DFT results

Crystal & Symmetry & Case & Theory & Remark & Result \\
\hline
monoclinic ordered Hf$_{0.5}$Zr$_{0.5}$O$_2$ & Pc, #7 & substitutional Al impurity at the Zr site, ordered phase of the alloy, minimum-energy defect configuration at each q & r²SCAN & not checked against measurements & min eig(P$_{ij}$), elastic dipole tensor, q = -1, E$_F$ − E$_{VBM}$ = 0 (positive for expansion) -8.4 eV; middle eigenvalue of the elastic dipole tensor, charge state -1, E$_F$ at the valence band maximum (positive for lattice expansion) -6.2 eV; highest elastic dipole principal value for the defect with charge -1, Fermi level at the top of the valence band (expansion positive) 4.0 eV \\
anatase (TiO$_2$) & - & Y–H complex (Y$_{\mathrm{Ti}}$–H$_{\mathrm{i}}$), most stable geometry for each charge state & HSE & not checked against measurements & algebraically smallest eigenvalue of P$_{ij}$, the elastic dipole tensor, in the 0 charge state (positive if the crystal expands) 18.8 eV; intermediate principal elastic dipole component, charge 0 (sign convention: positive = expansive) 21.4 eV; highest principal component of the elastic dipole tensor, P$_{max}$ (charge state 0, positive for expansion of the host) 28.1 eV \\
rhombohedral LaAlO3 & R-3c & interstitial H next to interstitial H, in its lowest form at each charge & HSE & rough, as the host's stress is far from linear; not checked against measurements & algebraically smallest eigenvalue of P$_{ij}$, the elastic dipole tensor, in the 0 charge state (positive if the crystal expands) 0.8 eV; intermediate principal elastic dipole component, charge 0 (sign convention: positive = expansive) 12.3 eV; highest principal component of the elastic dipole tensor, P$_{max}$ (charge state 0, positive for expansion of the host) 16.9 eV \\
α-quartz SiO$_2$ & - & F–H complex (F$_{\mathrm{i}}$–H$_{\mathrm{i}}$), most stable geometry for each charge state & r²SCAN & not checked against measurements & algebraically smallest eigenvalue of P$_{ij}$, the elastic dipole tensor, in the 0 charge state (positive if the crystal expands) 2.9 eV; intermediate principal elastic dipole component, charge 0 (sign convention: positive = expansive) 7.9 eV; highest principal component of the elastic dipole tensor, P$_{max}$ (charge state 0, positive for expansion of the host) 10.8 eV \\
beta-Ga$_2$O$_3$ & - & substitutional Te impurity at the O site, most stable geometry for each charge state & r²SCAN & not checked against measurements & algebraically smallest eigenvalue of P$_{ij}$, the elastic dipole tensor, in the 0 charge state (positive if the crystal expands) 24.2 eV; intermediate principal elastic dipole component, charge 0 (sign convention: positive = expansive) 24.6 eV; highest principal component of the elastic dipole tensor, P$_{max}$ (charge state 0, positive for expansion of the host) 34.3 eV \\
orthorhombic Si$_2$N$_2$O & Cmc2$_1$, #36 & B–H complex (B$_{\mathrm{Si}}$–H$_{\mathrm{i}}$), most stable geometry for each charge state & DD-r2SCAN & the supercell may bias an open shell's anisotropy; not checked against measurements & min eig(P$_{ij}$), elastic dipole tensor, q = +1, E$_F$ − E$_{VBM}$ = 0 (positive for expansion) -15.2 eV; middle eigenvalue of the elastic dipole tensor, charge state +1, E$_F$ at the valence band maximum (positive for lattice expansion) -10.1 eV; highest elastic dipole principal value for the defect with charge +1, Fermi level at the top of the valence band (expansion positive) -8.3 eV \\
beta-Si3N4 & P63/m & B on Si's site next to interstitial O, in its lowest form at each charge & r²SCAN & not checked against measurements & min eig(P$_{ij}$), elastic dipole tensor, q = -1, E$_F$ − E$_{VBM}$ = 0 (positive for expansion) -12.5 eV; middle eigenvalue of the elastic dipole tensor, charge state -1, E$_F$ at the valence band maximum (positive for lattice expansion) -6.1 eV; highest elastic dipole principal value for the defect with charge -1, Fermi level at the top of the valence band (expansion positive) -3.7 eV \\
wurtzite AlN & P6$_3$mc, #186 & H at an interstitial site, most stable geometry for each charge state & HSE & not checked against measurements & min eig(P$_{ij}$), elastic dipole tensor, q = -1, E$_F$ − E$_{VBM}$ = 0 (positive for expansion) 2.5 eV; middle eigenvalue of the elastic dipole tensor, charge state -1, E$_F$ at the valence band maximum (positive for lattice expansion) 6.9 eV; highest elastic dipole principal value for the defect with charge -1, Fermi level at the top of the valence band (expansion positive) 6.9 eV \\
diamond cubic Si & Fd-3m & N on Si's site next to interstitial O, in its lowest form at each charge & r²SCAN & - & algebraically smallest eigenvalue of P$_{ij}$, the elastic dipole tensor, in the 0 charge state (positive if the crystal expands) -14.8 eV; intermediate principal elastic dipole component, charge 0 (sign convention: positive = expansive) -5.1 eV; highest principal component of the elastic dipole tensor, P$_{max}$ (charge state 0, positive for expansion of the host) 6.9 eV \\
3C-SiC & F-43m, #216 & substitutional Mg impurity at the Si site, most stable geometry for each charge state & r²SCAN & not checked against measurements & algebraically smallest eigenvalue of P$_{ij}$, the elastic dipole tensor, in the 0 charge state (positive if the crystal expands) 8.2 eV; intermediate principal elastic dipole component, charge 0 (sign convention: positive = expansive) 8.8 eV; highest principal component of the elastic dipole tensor, P$_{max}$ (charge state 0, positive for expansion of the host) 14.4 eV \\
zinc-blende Si$_{0.5}$Ge$_{0.5}$ & F-43m, #216 & C at an interstitial site, alloy with ordered site occupancies, in the most stable geometry found along its diffusion pathway & GGA-PBEsol & not checked against measurements & algebraically smallest eigenvalue of P$_{ij}$, the elastic dipole tensor, in the 0 charge state (positive if the crystal expands) -4.7 eV; intermediate principal elastic dipole component, charge 0 (sign convention: positive = expansive) 4.5 eV; highest principal component of the elastic dipole tensor, P$_{max}$ (charge state 0, positive for expansion of the host) 13.5 eV \\
cubic Y2O3 & Ia-3 & vacancy of O, in its lowest form at each charge & HSE & not checked against measurements & algebraically smallest eigenvalue of P$_{ij}$, the elastic dipole tensor, in the 0 charge state (positive if the crystal expands) 0.5 eV; intermediate principal elastic dipole component, charge 0 (sign convention: positive = expansive) 1.5 eV; highest principal component of the elastic dipole tensor, P$_{max}$ (charge state 0, positive for expansion of the host) 2.0 eV \\
orthorhombic HfO$_2$ & Pca2$_1$, #29 & Si–vacancy complex (Si$_{\mathrm{Hf}}$–V$_{\mathrm{O}}$), most stable geometry for each charge state & DD-r2SCAN & not checked against measurements & min eig(P$_{ij}$), elastic dipole tensor, q = +2, E$_F$ − E$_{VBM}$ = 0 (positive for expansion) -12.9 eV; middle eigenvalue of the elastic dipole tensor, charge state +2, E$_F$ at the valence band maximum (positive for lattice expansion) -4.2 eV; highest elastic dipole principal value for the defect with charge +2, Fermi level at the top of the valence band (expansion positive) 3.9 eV \\
CuAu-type In$_{0.5}$Ga$_{0.5}$As & - & vacancy–H complex (V$_{\mathrm{As}}$–H$_{\mathrm{i}}$), ordered phase of the alloy, minimum-energy defect configuration at each q & HSE & not checked against measurements & algebraically smallest eigenvalue of P$_{ij}$, the elastic dipole tensor, in the 0 charge state (positive if the crystal expands) -13.2 eV; intermediate principal elastic dipole component, charge 0 (sign convention: positive = expansive) -2.1 eV; highest principal component of the elastic dipole tensor, P$_{max}$ (charge state 0, positive for expansion of the host) 4.4 eV \\
cubic C & Fd-3m, #227 & Al–B complex (Al$_{\mathrm{C}}$–B$_{\mathrm{C}}$), most stable geometry for each charge state & r²SCAN & - & min eig(P$_{ij}$), elastic dipole tensor, q = -1, E$_F$ − E$_{VBM}$ = 0 (positive for expansion) 24.7 eV; middle eigenvalue of the elastic dipole tensor, charge state -1, E$_F$ at the valence band maximum (positive for lattice expansion) 36.7 eV; highest elastic dipole principal value for the defect with charge -1, Fermi level at the top of the valence band (expansion positive) 36.7 eV \\
C54 TiSi2 & Fddd & Al on Ti's site & r²SCAN & not checked against measurements & lowest principal value of the force dipole tensor (positive when it dilates the crystal) -1.7 eV; intermediate principal elastic dipole component (sign convention: positive = expansive) 1.5 eV; highest principal component of the elastic dipole tensor, P$_{max}$ (positive for expansion of the host) 3.9 eV \\
L12 Al$_3$Sc & - & substitutional Ru impurity at the Al site & RPBE & not checked against measurements & lowest principal value of the force dipole tensor (positive when it dilates the crystal) -2.0 eV; intermediate principal elastic dipole component (sign convention: positive = expansive) -1.2 eV; highest principal component of the elastic dipole tensor, P$_{max}$ (positive for expansion of the host) -1.2 eV \\
monoclinic ZrO2 & P21/c & interstitial Zn, in the lowest form on its migration path & r²SCAN & a rival form or path lies close; not checked against measurements & min eig(P$_{ij}$), elastic dipole tensor, q = +2, E$_F$ − E$_{VBM}$ = 0 (positive for expansion) -0.6 eV; middle eigenvalue of the elastic dipole tensor, charge state +2, E$_F$ at the valence band maximum (positive for lattice expansion) 8.7 eV; highest elastic dipole principal value for the defect with charge +2, Fermi level at the top of the valence band (expansion positive) 15.5 eV \\
InGaZnO4 & P2/m & W on In's site next to interstitial O, with its cations ordered, in its lowest form at each charge & r²SCAN & not checked against measurements & min eig(P$_{ij}$), elastic dipole tensor, q = +1, E$_F$ − E$_{VBM}$ = 0 (positive for expansion) -0.3 eV; middle eigenvalue of the elastic dipole tensor, charge state +1, E$_F$ at the valence band maximum (positive for lattice expansion) 8.3 eV; highest elastic dipole principal value for the defect with charge +1, Fermi level at the top of the valence band (expansion positive) 16.0 eV \\
argutite (GeO$_2$) & - & substitutional Ag impurity at the Ge site, most stable geometry for each charge state & r²SCAN & the supercell may bias an open shell's anisotropy; not checked against measurements & algebraically smallest eigenvalue of P$_{ij}$, the elastic dipole tensor, in the 0 charge state (positive if the crystal expands) 8.7 eV; intermediate principal elastic dipole component, charge 0 (sign convention: positive = expansive) 13.7 eV; highest principal component of the elastic dipole tensor, P$_{max}$ (charge state 0, positive for expansion of the host) 16.3 eV \\
khatyrkite (CuAl$_2$) & - & substitutional Ge impurity at the Al site & GGA-PBEsol & not checked against measurements & lowest principal value of the force dipole tensor (positive when it dilates the crystal) -0.2 eV; intermediate principal elastic dipole component (sign convention: positive = expansive) 0.0 eV; highest principal component of the elastic dipole tensor, P$_{max}$ (positive for expansion of the host) 2.0 eV \\
rutile SnO$_2$ & P4$_2$/mnm, #136 & C at an interstitial site, in the lowest-energy configuration along its migration path & GGA-PBEsol & a rival form or path lies close; not checked against measurements & min eig(P$_{ij}$), elastic dipole tensor, q = +4, E$_F$ − E$_{VBM}$ = 0 (positive for expansion) 1.8 eV; middle eigenvalue of the elastic dipole tensor, charge state +4, E$_F$ at the valence band maximum (positive for lattice expansion) 3.2 eV; highest elastic dipole principal value for the defect with charge +4, Fermi level at the top of the valence band (expansion positive) 20.2 eV \\
Cu2O & Pn-3m & interstitial Li, in the lowest form on its migration path & GGA-PBEsol & not checked against measurements & min eig(P$_{ij}$), elastic dipole tensor, q = +1, E$_F$ − E$_{VBM}$ = 0 (positive for expansion) -9.2 eV; middle eigenvalue of the elastic dipole tensor, charge state +1, E$_F$ at the valence band maximum (positive for lattice expansion) -8.4 eV; highest elastic dipole principal value for the defect with charge +1, Fermi level at the top of the valence band (expansion positive) -5.7 eV \\
α-Al$_2$O$_3$ & - & substitutional Zr impurity at the Al site, most stable geometry for each charge state & r²SCAN & the supercell may bias an open shell's anisotropy; not checked against measurements & min eig(P$_{ij}$), elastic dipole tensor, q = -1, E$_F$ − E$_{VBM}$ = 0 (positive for expansion) 13.6 eV; middle eigenvalue of the elastic dipole tensor, charge state -1, E$_F$ at the valence band maximum (positive for lattice expansion) 28.6 eV; highest elastic dipole principal value for the defect with charge -1, Fermi level at the top of the valence band (expansion positive) 28.6 eV \\
cubic MgO & Fm-3m, #225 & substitutional Fe impurity at the Mg site, most stable geometry for each charge state & DD-r2SCAN & the supercell may bias an open shell's anisotropy; not checked against measurements & algebraically smallest eigenvalue of P$_{ij}$, the elastic dipole tensor, in the 0 charge state (positive if the crystal expands) 1.0 eV; intermediate principal elastic dipole component, charge 0 (sign convention: positive = expansive) 3.1 eV; highest principal component of the elastic dipole tensor, P$_{max}$ (charge state 0, positive for expansion of the host) 3.1 eV \\
hafnon (HfSiO$_4$) & - & F–H complex (F$_{\mathrm{O}}$–H$_{\mathrm{i}}$), most stable geometry for each charge state & DD-r2SCAN & the pair may not be bound; not checked against measurements & min eig(P$_{ij}$), elastic dipole tensor, q = +2, E$_F$ − E$_{VBM}$ = 0 (positive for expansion) 2.9 eV; middle eigenvalue of the elastic dipole tensor, charge state +2, E$_F$ at the valence band maximum (positive for lattice expansion) 5.2 eV; highest elastic dipole principal value for the defect with charge +2, Fermi level at the top of the valence band (expansion positive) 8.0 eV \\
zircon-type ZrSiO$_4$ & - & H–H complex (H$_{\mathrm{i}}$–H$_{\mathrm{i}}$), most stable geometry for each charge state & HSE & not checked against measurements & algebraically smallest eigenvalue of P$_{ij}$, the elastic dipole tensor, in the 0 charge state (positive if the crystal expands) 1.0 eV; intermediate principal elastic dipole component, charge 0 (sign convention: positive = expansive) 3.1 eV; highest principal component of the elastic dipole tensor, P$_{max}$ (charge state 0, positive for expansion of the host) 9.1 eV \\
α-GaN & - & substitutional Pd impurity at the Ga site, most stable geometry for each charge state & HSE & not checked against measurements & algebraically smallest eigenvalue of P$_{ij}$, the elastic dipole tensor, in the 0 charge state (positive if the crystal expands) 6.4 eV; intermediate principal elastic dipole component, charge 0 (sign convention: positive = expansive) 6.4 eV; highest principal component of the elastic dipole tensor, P$_{max}$ (charge state 0, positive for expansion of the host) 6.8 eV \\
tetragonal MoSi$_2$ & - & antisite Mo on the Si sublattice & r²SCAN & not checked against measurements & lowest principal value of the force dipole tensor (positive when it dilates the crystal) 9.1 eV; intermediate principal elastic dipole component (sign convention: positive = expansive) 9.1 eV; highest principal component of the elastic dipole tensor, P$_{max}$ (positive for expansion of the host) 10.9 eV \\
bixbyite In$_2$O$_3$ & Ia-3, #206 & substitutional Sb impurity at the In site, most stable geometry for each charge state & r²SCAN & not checked against measurements & min eig(P$_{ij}$), elastic dipole tensor, q = +2, E$_F$ − E$_{VBM}$ = 0 (positive for expansion) -2.3 eV; middle eigenvalue of the elastic dipole tensor, charge state +2, E$_F$ at the valence band maximum (positive for lattice expansion) -2.3 eV; highest elastic dipole principal value for the defect with charge +2, Fermi level at the top of the valence band (expansion positive) 2.2 eV \\
hexagonal La$_2$O$_3$ & - & Ar at an interstitial site, in the lowest-energy configuration along its migration path & HSE & a rival form or path lies close; not checked against measurements & algebraically smallest eigenvalue of P$_{ij}$, the elastic dipole tensor, in the 0 charge state (positive if the crystal expands) 6.7 eV; intermediate principal elastic dipole component, charge 0 (sign convention: positive = expansive) 15.9 eV; highest principal component of the elastic dipole tensor, P$_{max}$ (charge state 0, positive for expansion of the host) 15.9 eV \\
fcc Ir & Fm-3m & P on Ir's site & RPBE & the same calculation in PBEsol missed its lab check & lowest principal value of the force dipole tensor (positive when it dilates the crystal) -0.7 eV; intermediate principal elastic dipole component (sign convention: positive = expansive) -0.7 eV; highest principal component of the elastic dipole tensor, P$_{max}$ (positive for expansion of the host) 2.0 eV \\